Sc5BiSe4 in Immm by r²SCAN → cell length a 3.943 Å, lattice constant b 5.600 Å, unit-cell parameter c 19.68 Å
Li6TaBiO8 in Fmm2 by SCAN → CBM effective mass 1.06 m_e
ZrLi2F6 in P-31m, (10-11)-oriented surface, 12.6 Å thick by GGA-PBEsol → ionisation energy 9.75 eV
CdRb2Se2O6 in R-3m, S_Se, substituted fraction x = 1/6 by HSE → cell length a 5.748 Å, unit-cell parameter c 19.91 Å, ⟨dNN⟩ (dopant site, 3-fold coordination) 1.530 Å, ΔV/V (per-atom volumes) -1.109 %
BaSr2CrF8 in P-1, neutral Sr vacancy, 36-atom cell, from the pure elements by HSE → E_f 5.44 eV
CsIBr2 in R-3m, (11-20) surface, 9.6 Å film by rev-vdW-DF2 → ionisation energy 5.90 eV
In3BiSe in P21/m, (001) surface, 9.6 Å film by GGA-PBEsol → E_surf 0.36 J m⁻²
Al3Ga2IrSc3, (10-10)-oriented slab, around 12 Å in thickness, indices relative to the ordered structure's axes by HSE → E_vac − EF 3.65 eV
Pd2SiGeSe6 in Cm by SCAN → energy at which optical absorption first reaches 10 per micrometre 1.858 eV, power reflection coefficient at 589 nm 37.19 %, refractive index at a wavelength of 589 nm 3.913, extinction coefficient κ (λ = 589 nm) 0.886, refractive index at a wavelength of 193 nm 1.906, extinction coefficient κ (λ = 193 nm) 1.794
MoTaS3Se in Cm, F_S (site 1 of 3), substituted fraction x = 1/18 by r²SCAN+D3(BJ) → electronic density of states near the Fermi level (within about 0.4 eV) 0.429 states/eV per atom
TaW3Mo4 in Pmmm by SG4 → electronic density of states near the Fermi level (within about 0.4 eV) 0.472 states/eV per atom
Sc5GeTe5 in P-1, Br_Te (site 3 of 3), substituted fraction x = 1/15 by BEEF-vdW → electronic density of states near the Fermi level (within about 0.4 eV) 0.383 states/eV per atom